## BeCdGe<sub>2</sub>As<sub>4</sub> (I-4)
DFT (r2SCAN) results
remark: signs depend on the cell's orientation
r<sub>41</sub>: 2.99 pm/V
r<sub>63</sub>: 2.89 pm/V
r<sub>51</sub>: 0.78 pm/V
r<sub>13</sub>: 0.73 pm/V

## Tl<sub>2</sub>CdSnTe<sub>4</sub> (I-42m)
r2SCAN and r2SCAN+rVV10 results
remark: signs depend on the cell's orientation
r<sub>41</sub>: 4.79 pm/V
r<sub>63</sub>: 2.42 pm/V

## B<sub>3</sub>AsO<sub>6</sub> (C2)
DFT (r2SCAN) results
remark: signs depend on the cell's orientation
r<sub>43</sub>: -7.71 pm/V
r<sub>63</sub>: 5.82 pm/V
r<sub>41</sub>: 5.06 pm/V
r<sub>61</sub>: -4.66 pm/V
r<sub>32</sub>: -1.28 pm/V
r<sub>12</sub>: -0.89 pm/V

## GaPSeS<sub>3</sub> (P1)
DFT (r2SCAN) results
remark: signs depend on the cell's orientation
r<sub>42</sub>: -1.55 pm/V
r<sub>11</sub>: 1.03 pm/V
r<sub>32</sub>: 0.71 pm/V
r<sub>22</sub>: 0.67 pm/V
r<sub>43</sub>: 0.65 pm/V
r<sub>53</sub>: 0.44 pm/V

## GaTiSbO<sub>6</sub> (P4<sub>2</sub>nm)
DFT (r2SCAN) results
remark: signs depend on the cell's orientation
r<sub>33</sub>: -1.87 pm/V
r<sub>51</sub>: 0.30 pm/V
r<sub>13</sub>: 0.06 pm/V

## half-Heusler ZrNiSn
DFT (r2SCAN) results
remark: signs depend on the cell's orientation
r<sub>41</sub>: 1.46 pm/V

## SrAl<sub>2</sub>Sb<sub>2</sub>O<sub>7</sub> (R32)
DFT (r2SCAN) results
remark: signs depend on the cell's orientation
r<sub>11</sub>: 0.83 pm/V
r<sub>41</sub>: 0.44 pm/V

## P<sub>2</sub>TeS<sub>6</sub> (R3)
r2SCAN and r2SCAN+rVV10 results
remark: signs depend on the cell's orientation
r<sub>33</sub>: -3.72 pm/V
r<sub>22</sub>: 3.60 pm/V
r<sub>41</sub>: 3.33 pm/V
r<sub>51</sub>: -0.13 pm/V
r<sub>11</sub>: -0.11 pm/V
r<sub>13</sub>: -0.07 pm/V

## Ba<sub>2</sub>AlSbSe<sub>5</sub> (Cmc2<sub>1</sub>)
r2SCAN and r2SCAN+rVV10 results
remark: signs depend on the cell's orientation
r<sub>51</sub>: -63.2 pm/V
r<sub>23</sub>: -3.46 pm/V
r<sub>33</sub>: -2.10 pm/V
r<sub>13</sub>: -1.54 pm/V
r<sub>42</sub>: -0.06 pm/V

## CaAl<sub>2</sub>SiO<sub>6</sub> (Cc)
DFT (r2SCAN) results
remark: signs depend on the cell's orientation
r<sub>11</sub>: -1.44 pm/V
r<sub>13</sub>: -0.48 pm/V
r<sub>51</sub>: -0.34 pm/V
r<sub>62</sub>: 0.31 pm/V
r<sub>23</sub>: 0.23 pm/V
r<sub>31</sub>: -0.21 pm/V

## K<sub>3</sub>Na<sub>2</sub>LiTeO<sub>6</sub> (Cc)
DFT (r2SCAN) results
remark: signs depend on the cell's orientation
r<sub>33</sub>: -0.09 pm/V
r<sub>13</sub>: -0.04 pm/V
r<sub>62</sub>: -0.03 pm/V
r<sub>23</sub>: 0.00 pm/V

## MgIn<sub>2</sub>HfO<sub>6</sub> (R3)
DFT (r2SCAN) results
remark: signs depend on the cell's orientation
r<sub>33</sub>: -2.27 pm/V
r<sub>13</sub>: -1.69 pm/V
r<sub>11</sub>: -1.58 pm/V
r<sub>51</sub>: -0.49 pm/V
r<sub>41</sub>: 0.25 pm/V
r<sub>22</sub>: -0.22 pm/V

## CaBi<sub>2</sub>TiO<sub>6</sub> (R3)
DFT (r2SCAN) results
remark: signs depend on the cell's orientation
r<sub>33</sub>: -12.3 pm/V
r<sub>13</sub>: -8.32 pm/V
r<sub>51</sub>: -4.77 pm/V
r<sub>41</sub>: -4.22 pm/V
r<sub>11</sub>: -4.09 pm/V
r<sub>22</sub>: -2.05 pm/V

## Ag<sub>2</sub>ZnSiO<sub>4</sub> (Pc)
DFT (r2SCAN) results
remark: signs depend on the cell's orientation
r<sub>51</sub>: -0.44 pm/V
r<sub>62</sub>: -0.42 pm/V
r<sub>42</sub>: -0.38 pm/V
r<sub>21</sub>: -0.17 pm/V

## Cu<sub>2</sub>CdSiTeS<sub>3</sub> (Cm)
DFT (r2SCAN) results
remark: signs depend on the cell's orientation
r<sub>42</sub>: 0.65 pm/V
r<sub>21</sub>: -0.60 pm/V
r<sub>62</sub>: -0.44 pm/V
r<sub>23</sub>: 0.36 pm/V

## Zr<sub>2</sub>Ru<sub>3</sub>Sb<sub>2</sub> (R3m)
DFT (r2SCAN) results
remark: signs depend on the cell's orientation
r<sub>33</sub>: -1.62 pm/V
r<sub>51</sub>: 0.51 pm/V
r<sub>22</sub>: -0.40 pm/V
r<sub>13</sub>: 0.23 pm/V